Simulation summary

Pb6Se5Te in C2/m, No. 12 was studied in rVV10, where its calculated widest gap near the Fermi level equals 0.317 eV and its calculated gap between filled and empty levels equals 0.317 eV.

Within HSE06, a neutral vacant carbon site (Va(C)) (next to 4 Hf and 2 Ti) in C3HfTi2 in I4/mmm, No. 139 (vs. pure elements, 30 atoms/cell) (remark: doubtful: it includes the strain energy of another functional's geometry) is found to have a formation energy of 0.72 eV.

Within optB88-vdW, a scandium substitutional on hafnium (Sc(Hf)) in AlAuHfNi in P-3m1, No. 164 (1 out of 8) is found to have a density of states within about 0.4 eV of the Fermi level of 0.444 states/eV per atom.

Within r2SCAN, La3MnGaS7 in P63 (remark: not the ground state) is found to have a largest spin moment on one atom of 4.404 μB.

Within r2SCAN, a tin substitutional on magnesium (Sn(Mg)) in Mg2Rh3W in P4/mmm, No. 123 (1 out of 8) is found to have a lattice constant a of 2.921 Å, a lattice constant c of 10.42 Å, a mean distance from the doped site to its 12 nearest neighbours of 2.780 Å and a change in volume per atom of 0.849 %.

Within HSEsol, a (110) slab of Cl3FrTl (approx. thickness 8 Å, F instead of the outermost Cl) is found to have an electron affinity of 3.63 eV.

AgClHgS in Pmma, No. 51 was studied in PBEsol, where its highest zone-centre vibration of the computed cell equals 344.0 cm⁻¹.

Within WC, a rubidium substitutional on cesium (Rb(Cs)) in Cs2F4Hg in I4/mmm, No. 139 (Rb doping level: 25%) is found to have a calculated widest gap near the Fermi level of 1.951 eV and a calculated gap between filled and empty levels of 1.951 eV.